DFT-r2SCAN run on RuAgO4 (C2/c, monoclinic) finished: cell length a = 7.248 Å, unit-cell edge length b = 11.74 Å, unit cell dimension c = 5.125 Å
DFT-PBEsol run on YAuBi2, (101) film, about 8 Å thick ({112} on the underlying tetragonal axes) finished: cell length a = 4.622 Å, unit-cell edge length b = 10.52 Å, average distance from each atom to its closest neighbor = 2.977 Å, thickness between the outermost atoms = 7.541 Å
DFT-r2SCAN run on CsScMo2O8 (P-3m1), Ta substituting for Mo, 1 in 6 finished: cell length a = 5.858 Å, unit cell dimension c = 8.071 Å, average nearest-neighbor distance at the 4-coordinate dopant site = 1.845 Å, change in average atomic volume = 0.633 %
DFT-r2SCAN run on Y3PtIn5 (P31m, trigonal), point defect Zn_In (9-fold site), 1 out of 15 finished: cell length a = 7.435 Å, unit cell dimension c = 4.456 Å, average nearest-neighbor distance at the 9-coordinate dopant site = 3.012 Å, change in average atomic volume = -1.387 %
DFT-r2SCAN run on Cu2C3S3 (P-1, triclinic), point defect Mg_S (site 1 of 3), 1 out of 12 finished: cell length a = 3.881 Å, unit-cell edge length b = 8.230 Å, unit cell dimension c = 8.379 Å, mean separation between the doped site and its nearest neighbour (NN) = 2.142 Å, change in average atomic volume = 0.717 %
r²SCAN+D3(BJ) run on HgO (C2/c, monoclinic) finished: cell length a = 6.378 Å, unit-cell edge length b = 3.524 Å, unit cell dimension c = 6.606 Å
DFT-r2SCAN run on LaPdCuZn (R3m, rhombohedral), point defect Al_Zn, 1 out of 8 finished: cell length a = 4.361 Å, unit cell dimension c = 14.65 Å, average nearest-neighbor distance at the 6-coordinate dopant site = 2.566 Å, change in average atomic volume = 0.354 %
DFT-PBEsol run on Ni2CuAl4 (C2/m, monoclinic) finished: cell length a = 4.108 Å, unit-cell edge length b = 4.109 Å, unit cell dimension c = 21.63 Å, β (conventional cell) = 95.19 deg
DFT-r2SCAN run on PbZr3O7 (P21/m, monoclinic) finished: cell length a = 7.059 Å, unit-cell edge length b = 4.005 Å, unit cell dimension c = 11.65 Å
DFT-r2SCAN run on Ta7NbC8 (P2/m), Si substituting for C (site 4 of 4), 1 in 16 finished: cell length a = 5.526 Å, unit-cell edge length b = 3.189 Å, unit cell dimension c = 10.58 Å, average nearest-neighbor distance at the 6-coordinate dopant site = 2.422 Å, change in average atomic volume = 3.177 %
DFT-HSE06 run on K6Fe2O5 (Cm, monoclinic), point defect S_O (site 2 of 3), 1 out of 10 finished: cell length a = 6.941 Å, unit-cell edge length b = 11.80 Å, unit cell dimension c = 6.827 Å, mean separation between the doped site and its nearest neighbour (NN) = 2.266 Å, change in average atomic volume = 5.925 %
r²SCAN+rVV10 run on ZrTiSe4 (P2/m), C substituting for Se (next to 1 Ti and 2 Zr), 1 in 16 finished: cell length a = 6.010 Å, unit-cell edge length b = 3.653 Å, unit cell dimension c = 6.322 Å, average nearest-neighbor distance at the 3-coordinate dopant site = 2.045 Å, change in average atomic volume = -2.964 %